| crystal | space group | functional | density of states within about 0.2 eV of the Fermi level [states/eV per atom] | mean Fermi velocity [10⁵ m/s] |
|---|---|---|---|---|
| Pt2MoTa | No. 47 | LDA | 0.784 | 3.745 |